{"formula": "TlSr2ScV2O10", "sg": "P-1", "case": "neutral O vacancy, O-rich", "xc": "B3LYP", "defect formation energy [eV]": 1.70}
{"formula": "HfLi2MgO4", "sg": "No. 13", "case": "neutral missing O atom, O-rich", "xc": "r²SCAN", "defect formation energy [eV]": 7.15}